First-principles data

Formula & Space group & Theory & Result \\
\hline
Cs2NbF6 & C2/m & PBE & calculated density 4.20 g/cm^3; energy above the convex hull of competing phases -29 meV/atom; energy of cohesion 4.72 eV per atom \\
inverse Heusler Fe2RhSi & - & r2SCAN & average volume per atom 12 Å3/atom \\